Q: What does PBEsol give for SnGeSi2O8 (P1) (remark: doubtful)?
A: The hole mass (harmonic mean over directions) is 3.289 m_e.

Task: estimate the r²SCAN+rVV10 result for a neutral Se vacancy (next to 3 Ge) in SnGeSeTe (Pm) (32-atom cell).
Answer: mean outward shift of the defect site's first shell of neighbours -0.099 Å and largest shift of a host atom 0.862 Å

Task: estimate the r2SCAN result for a Ta-on-Nb substitution (TaNb) in NbO (Pm-3m, #221) (1 out of 12).
Answer: density of states within about 0.4 eV of the Fermi level 0.350 states/eV per atom

Q: What does PBE give for Pt (Fm-3m, #225) (remark: doubtful)?
A: The density of states within about 0.4 eV of the Fermi level is 1.478 states/eV per atom.

Q: What does mBJ give for Cd2O6SnTi (R3, #146)?
A: The hole mass (harmonic mean over directions) is 1.633 m_e.

Task: estimate the MACE-MPA-0 (machine-learned potential) result for a sheet of TaWSe4 (C2/m) (1 layer) (remark: doubtful: it includes the strain energy of another functional's geometry).
Answer: formation energy -0.7 eV per atom

Task: estimate the PET-OMat-S (machine-learned potential) result for the (010) C5Ta4V surface (Immm, #71) (film thickness 4.4 Å).
Answer: surface energy 1.4 J/m²

Q: What does PBE give for the (10-10) surface of NiZnSn2 (P-3m1) (3.7 Å film)?
A: The surface energy is 0.7 J/m².

Task: estimate the r2SCAN result for In6Ga6As2PSb9 (P1).
Answer: mean distance from P to its 4 nearest neighbours 2.552 Å

Task: estimate the WC result for a Si-on-Be substitution (SiBe) (6-fold site) in C15b AuBe5 (x_Si = 5%).
Answer: density of states within about 0.4 eV of the Fermi level 0.166 states/eV per atom

Q: What does PBEsol give for a neutral Sn-on-Ge antisite defect (SnGe) in CGeSn2 (R3m, #160) (periodic cell with 28 atoms)?
A: The density of states within about 0.4 eV of the Fermi level is 0.233 states/eV per atom.

Task: estimate the PBEsol result for a (11-20) film of VN (about 8 Å thick) (remark: doubtful).
Answer: lattice constant a 2.621 Å, lattice constant b 4.695 Å, mean distance to the nearest neighbour 1.982 Å and height between the outermost atoms 6.622 Å

Q: What does PBE give for CsKCl2 (P4/mmm)?
A: The highest zone-centre vibration of the computed cell is 137.7 cm⁻¹.

Task: estimate the r2SCAN result for the (11-20) CN2Ti2Zr surface (P3m1, #156) (film thickness 4.6 Å).
Answer: density of states within about 0.2 eV of the Fermi level 0.324 states/eV per atom

Task: estimate the rSCAN result for FeNiAs4 (R-3m).
Answer: density of states within about 0.2 eV of the Fermi level 0.515 states/eV per atom

Task: estimate the r2SCAN result for the (11-20) surface of GaAl3As4 (P-3m1) (7.5 Å film).
Answer: density of states within about 0.2 eV of the Fermi level 0.290 states/eV per atom